{"formula": "amorphous Ga-Zn oxide (Ga:Zn = 5:1)", "case": "Ga atom (neighbours O at 1.84, 1.86, 1.99, 2.01 and 2.11 Å; nearest metal Ga at 2.83 Å; 3.4 Å from the defect) at interstitial H (charge +1; as a hydroxyl; nearest metals Ga at 2.4 Å, Ga at 2.6 Å, Ga at 2.6 Å, Ga at 2.8 Å and Ga at 3.4 Å)", "xc": "r2SCAN", "remark": "such values missed their lab check; a learned potential made the glass; includes a lasting rearrangement of the glass", "⁷¹Ga quadrupolar coupling constant C_Q [MHz]": -17.2, "η_Q": 0.84}